- Sn6Mn6Sc [P6/mmm, No. 191], spins ferromagnetic: optB86b-vdW magnetic moment 0.98 Bohr magnetons per atom
- SbVCl4I4 [Pmmm], +3% shear strain between [100] and [001]: DFT-LDA magnetic moment 0.07 Bohr magnetons per atom
- IrMn [P4/mmm]: LDA (VWN) (remark: not the ground state) magnetic moment 0.51 Bohr magnetons per atom
- TiSiCSn [R3m, No. 160]: SCAN magnetic moment 0.13 Bohr magnetons per atom
- CrMoGe2S2 [P2/m, No. 10]: DFT (PBE) (remark: not the ground state) magnetic moment 0.18 Bohr magnetons per atom
- Fe2La [Fd-3m, No. 227], spins alternating (001) planes: DFT (PBEsol) magnetic moment 0.00 Bohr magnetons per atom
- cobalt (Co) [Fm-3m, No. 225]: DFT (PBE) magnetic moment 1.61 Bohr magnetons per atom [measured: saturation moment per atom 1.75 μB (fcc)]
- NbVO4 [Cmmm, No. 65], at 8 GPa: DFT (PBE) magnetic moment 0.29 Bohr magnetons per atom